Computed values

With r2SCAN+D3(BJ)-ATM+SOC, we obtain for CsGaP (100) [No. 71] (3.8 Å thin film) (remark: doubtful: it includes the strain energy of another functional's geometry) a surface formation energy of 0.54 J m⁻².
Calculations on Ba2Mg2ScBi4 (001) [No. 12] (21.6 Å thin film) with r2SCAN yield a surface formation energy of 0.46 J m⁻².
With PET-MAD-S 1.6+D3(BJ) (machine-learned potential), we obtain for BaCaCdPAs (100) [No. 36] (8.7 Å thin film) a surface formation energy of 1.08 J m⁻².
With PET-MAD-S 1.6 (machine-learned potential), we obtain for Ti3Cu4Si2 (10-10) [No. 189] (10.5 Å thin film) a surface formation energy of 2.40 J m⁻².
Calculations on MgBeZnTe3 (11-20) [No. 156] (6.4 Å thin film) with HISS+SOC (remark: doubtful: it includes the strain energy of another functional's geometry) yield a surface formation energy of 0.33 J m⁻².
Calculations on the (10-10) surface of Mg3La3PdIn2 [P-62m] (19.8 Å film) with MACE-MPA-0 (machine-learned potential) yield a surface formation energy of 0.78 J m⁻².
Calculations on the (100) surface of InAl4P2As3 [Imm2] (4.0 Å film) with optB86b-vdW (remark: doubtful: it includes the strain energy of another functional's geometry) yield a surface formation energy of 0.76 J m⁻².
With LDA, we obtain for InAl2PSb2 (11-20) [No. 156] (6.4 Å thin film) a surface formation energy of 0.63 J m⁻².
With WC, we obtain for the (101) surface of Lu2MoO6 [I-42m] (15.4 Å film) (remark: doubtful: it includes the strain energy of another functional's geometry) a surface formation energy of 0.92 J m⁻².
With PBEsol, we obtain for the (100) surface of ScNi2Ge2 [I4/mmm] (7.7 Å film) a surface formation energy of 1.75 J m⁻².
With HSEsol, we obtain for the (100) surface of RuAl3 [P42/mnm] (9.7 Å film) (remark: doubtful: it includes the strain energy of another functional's geometry) a surface formation energy of 2.55 J m⁻².
Calculations on the (111) surface of Ca6Sn2O [Fm-3m] (5.6 Å film) with SevenNet-l3i5+D3(BJ) (machine-learned potential) yield a surface formation energy of 0.66 J m⁻².
Calculations on Ti2Ru (100) [No. 139] (4.6 Å thin film) with PBEsol yield a surface formation energy of 2.89 J m⁻².
Calculations on GdNi4As2 (100) [No. 136] (3.6 Å thin film) with PBEsol yield a surface formation energy of 1.79 J m⁻².
With HISS+SOC, we obtain for GaAl2Sb3 (010) [No. 9] (19.5 Å thin film) (remark: doubtful: it includes the strain energy of another functional's geometry) a surface formation energy of 0.65 J m⁻².
Calculations on Ca3PtAl3Sn2 (10-10) [No. 189] (12.5 Å thin film) with r2SCAN yield a surface formation energy of 0.91 J m⁻².
Calculations on the (010) surface of IrSb2 [P21/c] (6.6 Å film) with PBEsol yield a surface formation energy of 1.21 J m⁻².
Calculations on the (100) surface of YNbSi [I4/mmm] (7.9 Å film) with LDA (remark: doubtful: it includes the strain energy of another functional's geometry) yield a surface formation energy of 2.02 J m⁻².
With PBEsol, we obtain for the (110) surface of TiNbMo2 [Fm-3m] (8.9 Å film) a surface formation energy of 2.54 J m⁻².
Calculations on Rh8Cu (110) [No. 139] (5.6 Å thin film) with SevenNet-l3i5 (machine-learned potential) yield a surface formation energy of 1.99 J m⁻².
Calculations on Ag2TeI4 (100) [No. 87] (8.0 Å thin film) with LDA (remark: doubtful: it includes the strain energy of another functional's geometry) yield a surface formation energy of 0.28 J m⁻².
With PET-OMat-S (machine-learned potential), we obtain for Ni2CuSn4 (0001) [No. 166] (8.6 Å thin film) a surface formation energy of 0.76 J m⁻².
With HSE06, we obtain for Au8Sb (100) [No. 139] (8.9 Å thin film) (remark: doubtful: it includes the strain energy of another functional's geometry) a surface formation energy of 0.85 J m⁻².
With HISS, we obtain for the (010) surface of CuZn3Ga [Cmcm] (11.5 Å film) (remark: doubtful: it includes the strain energy of another functional's geometry) a surface formation energy of 1.02 J m⁻².